We ran DFT-HSE06 on Hf$_7$AsO$_{16}$ [P1, No. 1] and found that its theoretical band gap E$_g$ is 3.43 eV.
We ran an optimally tuned hybrid with spin-orbit coupling on NaCdP [Pnma, No. 62] and found that its theoretical band gap E$_g$ is 0.82 eV.
When Li$_2$SrCaAl$_6$N$_8$ [P4$_2$/m, No. 84] is calculated with DD-r2SCANH with spin-orbit coupling, the theoretical band gap E$_g$ is 4.97 eV.
When NaLiSi$_{10}$O$_{21}$ [P$\bar{1}$, No. 2] is calculated with DFT-HSE06, the theoretical band gap E$_g$ is 6.19 eV.
We ran DFT-HSE06 on LiAsTeO$_6$ [P$\bar{3}$1c, No. 163] and found that its theoretical band gap E$_g$ is 4.72 eV.
When PbBi$_5$O$_7$(NO$_3$)$_4$F [P1, No. 1] is calculated with DFT-HSE06, the theoretical band gap E$_g$ is 2.50 eV.
When TlSr$_2$OsMo$_2$O$_{12}$ [C2/c, No. 15] is calculated with DFT-HSE06, the theoretical band gap E$_g$ is 0.85 eV.
When Ca2TeO5 [Pnma] is calculated with DFT-HSE06, the theoretical band gap E$_g$ is 3.85 eV.
We ran r2SCAN+U on CuFeO(PO$_4$) [Pnma, No. 62] and found that its theoretical band gap E$_g$ is 1.42 eV.
We ran DFT-HSE06 on Nb5SbSe3 [Cm] and found that its theoretical band gap E$_g$ is 0.00 eV.
When Mg$_7$Ni$_4$V$_4$O$_{17}$ [P$\bar{1}$, No. 2] is calculated with DFT-HSE06, the theoretical band gap E$_g$ is 2.89 eV.
When MgTe [P42/mnm] is calculated with DFT-HSE06, the theoretical band gap E$_g$ is 3.32 eV. Measurements on MgTe (phase not stated) find a band gap of 3.49 eV.
We ran HSE06+D3 on GeAs$_2$Se$_4$ [R$\bar{3}$m, No. 166] and found that its theoretical band gap E$_g$ is 0.71 eV.
We ran r2SCAN+rVV10 on TlInTeO$_6$ [Cmmm, No. 65] and found that its theoretical band gap E$_g$ is 0.32 eV.
We ran DFT-HSE06 on Zn$_4$CrN$_4$S [I$\bar{4}$, No. 82] and found that its theoretical band gap E$_g$ is 2.14 eV.
We ran DFT-HSE06 on MgZr$_4$O$_9$ [I$\bar{4}$, No. 82] and found that its theoretical band gap E$_g$ is 5.58 eV.
When Ca$_2$SnSe$_3$ [C2/c, No. 15] is calculated with DD-r2SCANH with spin-orbit coupling, the theoretical band gap E$_g$ is 2.20 eV.
When antiperovskite Sc$_3$InN [Pm$\bar{3}$m, No. 221] is calculated with DFT-r2SCAN, the theoretical band gap E$_g$ is 0.00 eV.
We ran PBE0 on Ni6V2O9 [P-31c] and found that its theoretical band gap E$_g$ is 3.68 eV.
We ran DFT-HSE06 on GaSi$_2$As [R3m, No. 160] and found that its theoretical band gap E$_g$ is 1.29 eV.
We ran r2SCAN+rVV10 on K$_2$Pt$_2$In [C2/c, No. 15] and found that its theoretical band gap E$_g$ is 0.00 eV.
When Ca4Cd3ZnHf8O24 [Pm] is calculated with DFT-HSE06, the theoretical band gap E$_g$ is 4.99 eV.
When Co$_3$SbTe$_3$Se$_2$ [P2$_1$, No. 4] is calculated with DFT-r2SCAN, the theoretical band gap E$_g$ is 0.00 eV.
When Rb$_3$Y$_4$Cu$_6$O$_4$I$_{13}$ [Pmma, No. 51] is calculated with DFT-HSE06, the theoretical band gap E$_g$ is 3.41 eV.